Calculated properties

DFT (PBE) run on cubic perovskite CaSnO3 in Pm-3m, at 1.5 GPa (remark: doubtful) finished: hole mass (harmonic mean over directions) = 1.047 m_e
DFT-LDA run on CuVSSe in Pmm2 finished: density of states within about 0.2 eV of the Fermi level = 0.444 states/eV per atom, mean Fermi velocity = 2.539 10⁵ m/s, spin polarisation near the Fermi level = 98.91 %, largest spin moment on one atom = 2.201 μB
DFT (PBE) run on LaNiBN in P4/nmm, -1.5% biaxial strain in the (100) plane finished: density of states within about 0.2 eV of the Fermi level = 0.438 states/eV per atom, energy relative to the unstrained cell = 4.711 meV/atom, mean in-plane stress, positive in tension = -3.455 GPa
DFT (PBEsol) run on Mo2 N3 Ru1 in Cmc2_1 finished: volume = 9.7 Å³/atom